m-hafnia, Ag at an interstitial site, net spin 1 μB at charge 0 and 0 μB at charge -1 / r2SCAN (remark: one charge is never the lowest (negative U); the host also self-traps holes; such barriers missed their lab check, and real ones can be far lower) / classical hole trapping barrier from configuration-coordinate potential energy curves, defect charge -1 before capture: 2.04 eV / Marcus hole-capture barrier, q = -1: 1.50 eV
low quartz (silicon dioxide), Cd on the Si site, net spin 1 μB at charge +1 and 0 μB at charge 0 / DD-r2SCAN (remark: it has rearranged away from the named sites; the same atoms are lower as another defect; from an extrapolated curve; such barriers missed their lab check, and real ones can be far lower) / classical hole trapping barrier from configuration-coordinate potential energy curves, defect charge 0 before capture: 0.56 eV
monoclinic IGZO [P2/m, no. 10], P on the O site, with its cations ordered, on the O site with 2 Ga + 2 Zn neighbours at a mean 2.03 Å, net spin 0 μB at charge +1 and 1 μB at charge 0, in a metastable form at charge +1 / HSE06 (remark: one charge is never the lowest (negative U); one vibration describes it poorly; such barriers missed their lab check, and real ones can be far lower) / classical activation energy for electron capture at charge +1, from the CC diagram: 0.47 eV
baddeleyite (zirconium dioxide), Re on the Zr site, net spin 1 μB at charge +2 and 2 μB at charge +1 / DD-r2SCAN (remark: such barriers missed their lab check, and real ones can be far lower) / classical activation energy for electron capture at charge +2, from the CC diagram: 1.82 eV / ΔEb for e⁻ capture (Marcus), initial charge state +2: 1.89 eV
4H-silicon carbide, Fe at an interstitial site, net spin 3 μB at charge +1 and 2 μB at charge 0, in a metastable form at charge +1 / DD-r2SCAN (remark: from an extrapolated curve; such barriers missed their lab check, and real ones can be far lower) / classical activation energy for electron capture at charge +1, from the CC diagram: 1.49 eV / classical hole trapping barrier from configuration-coordinate potential energy curves, defect charge 0 before capture: 1.30 eV
beta-silicon nitride, C at an interstitial site, net spin 1 μB at charge -1 and 0 μB at charge -2, in a metastable form at charge -2 / r2SCAN (remark: one vibration describes it poorly; such barriers missed their lab check, and real ones can be far lower) / classical activation energy for electron capture at charge -1, from the CC diagram: 0.64 eV / ΔEb for e⁻ capture (Marcus), initial charge state -1: 0.06 eV / Marcus hole-capture barrier, q = -2: 0.72 eV
c-silicon, Y at an interstitial site, net spin 2 μB at charge +1 and 3 μB at charge 0 / DD-r2SCAN (remark: the spin is unsure; from an extrapolated curve; such barriers missed their lab check, and real ones can be far lower) / classical activation energy for electron capture at charge +1, from the CC diagram: 0.24 eV
alpha-Al2O3 [R-3c], S on O's site, net spin 1 μB at charge +5 and 0 μB at charge +4 / DD-r2SCAN (remark: it has rearranged away from the named sites; an unsure charge correction; such barriers missed their lab check, and real ones can be far lower) / classical hole trapping barrier from configuration-coordinate potential energy curves, defect charge +4 before capture: 0.03 eV / Marcus hole-capture barrier, q = +4: 0.03 eV
beta-Ga2O3 [C2/m], C on O's site, on the O site with 3 Ga neighbours at a mean 1.91 Å, net spin 1 μB at charge +3 and 0 μB at charge +2, in a metastable form at charge +2 / HSE06 (remark: it has rearranged away from the named sites; one charge is never the lowest (negative U); the host also self-traps holes; such barriers missed their lab check, and real ones can be far lower) / classical hole trapping barrier from configuration-coordinate potential energy curves, defect charge +2 before capture: 0.24 eV / Marcus hole-capture barrier, q = +2: 0.12 eV
wurtzite GaN [P63mc], Si on N's site, net spin 1 μB at charge +2 and 2 μB at charge +1, in a metastable form at charge +1 / DD-r2SCAN (remark: it has rearranged away from the named sites; one charge is never the lowest (negative U); the same atoms are lower as another defect; from an extrapolated curve; such barriers missed their lab check, and real ones can be far lower) / classical activation energy for electron capture at charge +2, from the CC diagram: 0.02 eV